{"formula": "Si–O scission (cluster: Si(CH₃)₂(OH)-OSiH₃, model for: low-k OSG, etchant: aq. HF₂⁻)", "case": "3 further explicit waters, etchant at 1 mol/L, associative path", "xc": "ωB97M-V/SMD//B3LYP-D4", "remark": "this method missed its lab check", "activation free energy at 25 °C (largest rise from the reactants or any earlier minimum) [kJ mol⁻¹]": 70.0, "common logarithm of the transition-state theory (TST) rate per bond per second in 1 molar etchant at 25 °C": 0.5, "decimal logarithm of the second-order Eyring rate coefficient per bond in dm³ mol⁻¹ s⁻¹ at 25 °C and infinite dilution": 0.5}
{"formula": "cleavage of the Ge–Ge bond in GeH₂(GeH₃)-GeH₃ (Ge cluster model) by HF in aqueous solution", "case": "3 further explicit waters, etchant at 1 mol/L, direct path with no adduct", "xc": "LC-ωPBE-D3(BJ)/SMD//B3LYP-D4", "remark": "this method missed its lab check; ωB97M-V's barriers for Ge and SiGe are far above those from measured etch rates", "activation free energy at 25 °C (largest rise from the reactants or any earlier minimum) [kJ mol⁻¹]": 170.1, "common logarithm of the transition-state theory (TST) rate per bond per second in 1 molar etchant at 25 °C": -17.0}
{"formula": "the aqueous cleavage of the Ge-Si bond of GeF3-SiH3 (a cluster model of SiGe) by OH⁻", "case": "3 further explicit waters, etchant at 1 mol/L, associative path", "xc": "ωB97M-V/SMD//B3LYP-D4", "remark": "this method missed its lab check; ωB97M-V's barriers for Ge and SiGe are far above those from measured etch rates", "activation free energy at 25 °C (largest rise from the reactants or any earlier minimum) [kJ mol⁻¹]": 154.2, "common logarithm of the transition-state theory (TST) rate per bond per second in 1 molar etchant at 25 °C": -14.2, "decimal logarithm of the second-order Eyring rate coefficient per bond in dm³ mol⁻¹ s⁻¹ at 25 °C and infinite dilution": -1.8}
{"formula": "H₂PO₄⁻-assisted Si–O hydrolysis step in the aqueous etching of SiO₂ (modeled by the Si(OH)F₂-OSiH₃ cluster)", "case": "3 further explicit waters, etchant at 1 mol/L, associative path", "xc": "ωB97M-V/SMD//B3LYP-D4", "remark": "this method missed its lab check", "activation free energy at 25 °C (largest rise from the reactants or any earlier minimum) [kJ mol⁻¹]": 35.7, "common logarithm of the transition-state theory (TST) rate per bond per second in 1 molar etchant at 25 °C": 6.5, "decimal logarithm of the second-order Eyring rate coefficient per bond in dm³ mol⁻¹ s⁻¹ at 25 °C and infinite dilution": 6.5}
{"formula": "acid hydrolysis of the Zr–O bond in the ZrO₂ cluster model ZrF₃-OZr(OH)₃ by aqueous H₃O⁺", "case": "3 further explicit waters, etchant at 1 mol/L, hydrolysis", "xc": "r2SCAN-D4/SMD//B3LYP-D4", "remark": "this method missed its lab check; the metal has fewer neighbors than in many solids, so may react far more easily than its film; the metal may hold too few waters; ωB97M-V's barriers on metals are below measured ones; forms with a further bridge, which can be much lower, were left out", "activation free energy at 25 °C (largest rise from the reactants or any earlier minimum) [kJ mol⁻¹]": 50.4, "common logarithm of the transition-state theory (TST) rate per bond per second in 1 molar etchant at 25 °C": 4.0}
{"formula": "aqueous-phase scission of the Si-O linkage by H₃PO₄ in the Si(CH₃)₃-OH cluster representing a low-κ SiCOH dielectric", "case": "3 further explicit waters, etchant at 1 mol/L, direct path with no adduct", "xc": "ωB97M-V/SMD//B3LYP-D4", "remark": "this method missed its lab check; a structure keeps a stray imaginary mode", "activation free energy at 25 °C (largest rise from the reactants or any earlier minimum) [kJ mol⁻¹]": 86.1, "common logarithm of the transition-state theory (TST) rate per bond per second in 1 molar etchant at 25 °C": -2.3, "decimal logarithm of the second-order Eyring rate coefficient per bond in dm³ mol⁻¹ s⁻¹ at 25 °C and infinite dilution": -2.3}
{"formula": "aqueous cleavage of the B-O bond of B(OH)2-OSi(OH)3 (a cluster model of borosilicate glass) by two HF", "case": "3 further explicit waters, etchant at 1 mol/L, its parts already together, associative path", "xc": "LC-ωPBE-D3(BJ)/SMD//B3LYP-D4", "remark": "this method missed its lab check", "activation free energy at 25 °C (largest rise from the reactants or any earlier minimum) [kJ mol⁻¹]": 50.5, "log10 of the pseudo-first-order Eyring rate constant per bond in s⁻¹ at 25 °C and 1 mol/L preassociated etchant": 3.9}
{"formula": "the aqueous cleavage of the Zn-O bond of Zn(OH)(H2O)2-OSn(OH)3 (a cluster model of an oxide of In, Ga, Zn or Sn, such as IGZO or ITO) by F⁻", "case": "3 further explicit waters, etchant at 1 mol/L, a path on which the metal first binds the new group", "xc": "r2SCAN-D4/SMD//B3LYP-D4", "remark": "this method missed its lab check; the metal has fewer neighbors than in many solids, so may react far more easily than its film; the metal may hold too few waters; ωB97M-V's barriers on metals are below measured ones; forms with a further bridge, which can be much lower, were left out", "activation free energy at 25 °C (largest rise from the reactants or any earlier minimum) [kJ mol⁻¹]": 35.5, "common logarithm of the transition-state theory (TST) rate per bond per second in 1 molar etchant at 25 °C": 6.6}
{"formula": "the aqueous cleavage of the B-N bond of B(OH)2-NHSiH3 (a cluster model of SiBN) by F⁻", "case": "3 further explicit waters, etchant at 1 mol/L, an alternative to the lowest path found, associative path", "xc": "DLPNO-CCSD(T)/CBS//B3LYP-D4 plus ωB97M-V/SMD solvation", "remark": "this method missed its lab check", "activation free energy at 25 °C (largest rise from the reactants or any earlier minimum) [kJ mol⁻¹]": 86.5}
{"formula": "H₃O⁺-promoted hydrolysis of the Ge–O bond of the SiGe oxide model cluster Ge(OH)₃-OSiH₃ in water", "case": "3 further explicit waters, etchant at 1 mol/L, associative path", "xc": "ωB97M-V/SMD//B3LYP-D4", "remark": "this method missed its lab check; probably too high, as the hydronium must stay beside the bond", "activation free energy at 25 °C (largest rise from the reactants or any earlier minimum) [kJ mol⁻¹]": 59.4, "common logarithm of the transition-state theory (TST) rate per bond per second in 1 molar etchant at 25 °C": 2.4, "decimal logarithm of the second-order Eyring rate coefficient per bond in dm³ mol⁻¹ s⁻¹ at 25 °C and infinite dilution": 2.4}
{"formula": "the aqueous cleavage of the Si-Si bond of Si(SiH3)F2-SiH3 (a cluster model of silicon) by H2F3⁻", "case": "3 further explicit waters, etchant at 1 mol/L, an alternative to the lowest path found, associative path", "xc": "LC-ωPBE-D3(BJ)/SMD//B3LYP-D4", "remark": "this method missed its lab check; rough, as a constrained structure stands in for a saddle", "activation free energy at 25 °C (largest rise from the reactants or any earlier minimum) [kJ mol⁻¹]": 90.1}
{"formula": "aqueous oxidation of the Si-Sb bond of SiH2(OH)-SbH2 (a cluster model of antimony-doped silicon) by H2O2", "case": "3 further explicit waters, etchant at 1 mol/L, multistep oxidation", "xc": "ωB97M-V/SMD//B3LYP-D4", "remark": "this method missed its lab check", "activation free energy at 25 °C (largest rise from the reactants or any earlier minimum) [kJ mol⁻¹]": 85.5, "common logarithm of the transition-state theory (TST) rate per bond per second in 1 molar etchant at 25 °C": -2.2, "decimal logarithm of the second-order Eyring rate coefficient per bond in dm³ mol⁻¹ s⁻¹ at 25 °C and infinite dilution": -2.2}
{"formula": "the aqueous cleavage of the Ga-As bond of GaCl2(H2O)-AsH2 (a cluster model of GaAs) by HBr", "case": "3 further explicit waters, etchant at 1 mol/L, its parts already together, a path on which the metal first binds the new group", "xc": "ωB97M-V/C-PCM//B3LYP-D4", "remark": "this method missed its lab check; the metal has fewer neighbors than in many solids, so may react far more easily than its film; the metal may hold too few waters; ωB97M-V's barriers on metals are below measured ones", "activation free energy at 25 °C (largest rise from the reactants or any earlier minimum) [kJ mol⁻¹]": 56.3, "log10 of the pseudo-first-order Eyring rate constant per bond in s⁻¹ at 25 °C and 1 mol/L preassociated etchant": 2.9}
{"formula": "OH⁻ attack in water that cleaves the Ge–O bond of Ge(OH)₂F-OSiH₃ (a molecular model of SiGe oxide)", "case": "3 further explicit waters, etchant at 1 mol/L, associative path", "xc": "ωB97M-V/C-PCM//B3LYP-D4", "remark": "this method missed its lab check", "activation free energy at 25 °C (largest rise from the reactants or any earlier minimum) [kJ mol⁻¹]": 51.8, "common logarithm of the transition-state theory (TST) rate per bond per second in 1 molar etchant at 25 °C": 3.7}
{"formula": "the aqueous cleavage of the Si-N bond of Si(NH2)2F-NHSiH3 (a cluster model of silicon nitride) by OH⁻", "case": "2 further explicit waters, etchant at 1 mol/L, an alternative to the lowest path found, associative path", "xc": "ωB97M-V/C-PCM//B3LYP-D4", "remark": "this method missed its lab check; ωB97M-V's Si-N barriers are far below those from measured etch rates", "activation free energy at 25 °C (largest rise from the reactants or any earlier minimum) [kJ mol⁻¹]": 45.4}
{"formula": "aqueous etch step in which H2O, aided by the F⁻ ion, breaks the Si-Ge bond of the SiGe model cluster Si(GeH₃)(OH)₂-GeH₃", "case": "3 further explicit waters, etchant at 1 mol/L, an alternative to the lowest path found, associative path", "xc": "LC-ωPBE-D3(BJ)/SMD//B3LYP-D4", "remark": "this method missed its lab check; ωB97M-V's barriers for Ge and SiGe are far above those from measured etch rates", "activation free energy at 25 °C (largest rise from the reactants or any earlier minimum) [kJ mol⁻¹]": 76.1}
{"formula": "aqueous oxidation of the Si-H bond of SiH(SiH3)2-H (a cluster model of silicon) by H2O2 with HF", "case": "3 further explicit waters, etchant at 1 mol/L, its parts already together, one-step oxidation", "xc": "ωB97M-V/C-PCM//B3LYP-D4", "remark": "this method missed its lab check; B3LYP-D4 and ωB97M-V disagree, so the saddle may be misplaced; probably too high, as this functional overestimates saddles with a long O-O bond", "activation free energy at 25 °C (largest rise from the reactants or any earlier minimum) [kJ mol⁻¹]": 166.5, "log10 of the pseudo-first-order Eyring rate constant per bond in s⁻¹ at 25 °C and 1 mol/L preassociated etchant": -16.4}
{"formula": "Y–O bond cleavage in Y(OH)F(H₂O)-OY(OH)₂(H₂O) (a cluster model of Y₂O₃) by HF in aqueous solution", "case": "3 further explicit waters, etchant at 1 mol/L, an alternative to the lowest path found, a path on which the metal first binds the new group", "xc": "ωB97M-V/SMD//B3LYP-D4", "remark": "this method missed its lab check; the metal has fewer neighbors than in many solids, so may react far more easily than its film; the metal may hold too few waters; ωB97M-V's barriers on metals are below measured ones; forms with a further bridge, which can be much lower, were left out", "activation free energy at 25 °C (largest rise from the reactants or any earlier minimum) [kJ mol⁻¹]": 59.9}
{"formula": "OH⁻ attack on an Al(OH)F(H₂O)-OAl(OH)₂(H₂O) cluster representing Al₂O₃ with Al–O bond rupture in aqueous medium", "case": "3 further explicit waters, etchant at 1 mol/L, hydrolysis", "xc": "PBE0-D3(BJ)/SMD//B3LYP-D4", "remark": "this method missed its lab check; the metal has fewer neighbors than in many solids, so may react far more easily than its film; the metal may hold too few waters; ωB97M-V's barriers on metals are below measured ones; forms with a further bridge, which can be much lower, were left out", "activation free energy at 25 °C (largest rise from the reactants or any earlier minimum) [kJ mol⁻¹]": 32.7, "common logarithm of the transition-state theory (TST) rate per bond per second in 1 molar etchant at 25 °C": 7.1}
{"formula": "Si–O bond cleavage in SiF₃-OSi(OH)₃ (SiO₂ cluster model) by two HF molecules in aqueous solution", "case": "3 further explicit waters, etchant at 1 mol/L, its parts already together, an alternative to the lowest path found, associative path", "xc": "ωB97M-V/SMD//B3LYP-D4", "remark": "this method missed its lab check", "activation free energy at 25 °C (largest rise from the reactants or any earlier minimum) [kJ mol⁻¹]": 39.1}
{"formula": "the aqueous oxidation of the Ge-Si bond of Ge(SiH3)(OH)2-SiH3 (a cluster model of SiGe) by H2O2", "case": "6 further explicit waters, etchant at 1 mol/L, multistep oxidation", "xc": "r2SCAN-D4/SMD//B3LYP-D4", "remark": "this method missed its lab check; ωB97M-V's barriers for Ge and SiGe are far above those from measured etch rates", "activation free energy at 25 °C (largest rise from the reactants or any earlier minimum) [kJ mol⁻¹]": 62.4, "common logarithm of the transition-state theory (TST) rate per bond per second in 1 molar etchant at 25 °C": 1.9}
{"formula": "aqueous cleavage of the In-N bond of [In(OH)3-NH2]⁻ (a cluster model of InN in an alkali) by acid hydrolysis with H3O⁺", "case": "3 further explicit waters, etchant at 1 mol/L, hydrolysis", "xc": "r2SCAN-D4/SMD//B3LYP-D4", "remark": "this method missed its lab check; the metal has fewer neighbors than in many solids, so may react far more easily than its film; the metal may hold too few waters; ωB97M-V's barriers on metals are below measured ones", "activation free energy at 25 °C (largest rise from the reactants or any earlier minimum) [kJ mol⁻¹]": 44.3, "common logarithm of the transition-state theory (TST) rate per bond per second in 1 molar etchant at 25 °C": 5.0}
{"formula": "the aqueous cleavage of the Sn-O bond of Sn(CH3)(OH)2-OSn(OH)2CH3 (a cluster model of a tin-oxo resist) by HF2⁻", "case": "3 further explicit waters, etchant at 1 mol/L, an alternative to the lowest path found, a path on which the metal first binds the new group", "xc": "ωB97M-V/C-PCM//B3LYP-D4", "remark": "this method missed its lab check; the metal has fewer neighbors than in many solids, so may react far more easily than its film; the metal may hold too few waters; ωB97M-V's barriers on metals are below measured ones; forms with a further bridge, which can be much lower, were left out", "activation free energy at 25 °C (largest rise from the reactants or any earlier minimum) [kJ mol⁻¹]": 38.6}
{"formula": "the aqueous cleavage of the Si-N bond of Si(NHSiH3)F2-NHSiH3 (a cluster model of silicon nitride) by H3PO4", "case": "3 further explicit waters, etchant at 1 mol/L, an alternative to the lowest path found, associative path", "xc": "ωB97M-V/C-PCM//B3LYP-D4", "remark": "this method missed its lab check; ωB97M-V's Si-N barriers are far below those from measured etch rates", "activation free energy at 25 °C (largest rise from the reactants or any earlier minimum) [kJ mol⁻¹]": 49.5}
{"formula": "aqueous oxidation of the Si-Si bond of Si(OSiH3)2(SiH3)-SiH3 (a cluster model of silicon under its native oxide) by H2O2", "case": "3 further explicit waters, etchant at 1 mol/L, multistep oxidation", "xc": "LC-ωPBE-D3(BJ)/SMD//B3LYP-D4", "remark": "this method missed its lab check", "activation free energy at 25 °C (largest rise from the reactants or any earlier minimum) [kJ mol⁻¹]": 118.7, "common logarithm of the transition-state theory (TST) rate per bond per second in 1 molar etchant at 25 °C": -8.0}
{"formula": "Si–N bond cleavage in Si(NH₂)₃-N(CH₃)SiH₃ (a cluster model of SiCN) by HF in aqueous solution", "case": "3 further explicit waters, etchant at 1 mol/L, an alternative to the lowest path found, associative path", "xc": "ωB97M-V/C-PCM//B3LYP-D4", "remark": "this method missed its lab check; ωB97M-V's Si-N barriers are far below those from measured etch rates", "activation free energy at 25 °C (largest rise from the reactants or any earlier minimum) [kJ mol⁻¹]": 53.1}
{"formula": "aqueous PO(OH)₂-OSi(OH)₃ + OH⁻ reaction (P–O cleavage, cluster model of phosphosilicate glass)", "case": "3 further explicit waters, etchant at 1 mol/L, direct path with no adduct", "xc": "r2SCAN-D4/SMD//B3LYP-D4", "remark": "this method missed its lab check", "activation free energy at 25 °C (largest rise from the reactants or any earlier minimum) [kJ mol⁻¹]": 122.7, "common logarithm of the transition-state theory (TST) rate per bond per second in 1 molar etchant at 25 °C": -8.7}
{"formula": "aqueous oxidation of the Si-Si bond of SiH3-SiH3 (a cluster model of silicon) by H2O2", "case": "3 further explicit waters, etchant at 1 mol/L, multistep oxidation", "xc": "PBE0-D3(BJ)/SMD//B3LYP-D4", "remark": "this method missed its lab check", "activation free energy at 25 °C (largest rise from the reactants or any earlier minimum) [kJ mol⁻¹]": 122.2, "common logarithm of the transition-state theory (TST) rate per bond per second in 1 molar etchant at 25 °C": -8.6}
{"formula": "aqueous oxidation of the Si-Si bond of SiH2-Si on an edge of a ten-atom cage cut from silicon and capped with H, as on a (100) face (a cluster model of silicon) by peracetic acid", "case": "3 further explicit waters, etchant at 1 mol/L, one-step oxidation", "xc": "ωB97M-V/SMD//B3LYP-D4", "remark": "this method missed its lab check", "activation free energy at 25 °C (largest rise from the reactants or any earlier minimum) [kJ mol⁻¹]": 120.6, "common logarithm of the transition-state theory (TST) rate per bond per second in 1 molar etchant at 25 °C": -8.3, "decimal logarithm of the second-order Eyring rate coefficient per bond in dm³ mol⁻¹ s⁻¹ at 25 °C and infinite dilution": -8.3}
{"formula": "wet-chemical Ge-H bond oxidation by aqueous H₂O₂ in a GeH(SiH₃)(OH)-H cluster representing SiGe", "case": "3 further explicit waters, etchant at 1 mol/L, one-step oxidation", "xc": "LC-ωPBE-D3(BJ)/SMD//B3LYP-D4", "remark": "this method missed its lab check; B3LYP-D4 and ωB97M-V disagree, so the saddle may be misplaced; ωB97M-V's barriers for Ge and SiGe are far above those from measured etch rates", "activation free energy at 25 °C (largest rise from the reactants or any earlier minimum) [kJ mol⁻¹]": 186.9, "common logarithm of the transition-state theory (TST) rate per bond per second in 1 molar etchant at 25 °C": -20.0}
{"formula": "aqueous cleavage of the Si-Cl bond of Si(OSiH3)(OH)2-Cl (a cluster model of SiO2 with leftover Cl) by HF", "case": "3 further explicit waters, etchant at 1 mol/L, associative path", "xc": "DLPNO-CCSD(T)/CBS//B3LYP-D4 plus ωB97M-V/SMD solvation", "remark": "this method missed its lab check", "activation free energy at 25 °C (largest rise from the reactants or any earlier minimum) [kJ mol⁻¹]": 54.0, "common logarithm of the transition-state theory (TST) rate per bond per second in 1 molar etchant at 25 °C": 3.3}
{"formula": "the aqueous cleavage of the Sn-O bond of Sn(OH)3-OIn(OH)2(H2O) (a cluster model of an oxide of In, Ga, Zn or Sn, such as IGZO or ITO) by oxalic acid", "case": "3 further explicit waters, etchant at 1 mol/L, a path on which the metal first binds the new group", "xc": "ωB97M-V/SMD//B3LYP-D4", "remark": "this method missed its lab check; the metal has fewer neighbors than in many solids, so may react far more easily than its film; the metal may hold too few waters; ωB97M-V's barriers on metals are below measured ones; forms with a further bridge, which can be much lower, were left out", "activation free energy at 25 °C (largest rise from the reactants or any earlier minimum) [kJ mol⁻¹]": 65.7, "common logarithm of the transition-state theory (TST) rate per bond per second in 1 molar etchant at 25 °C": 1.3}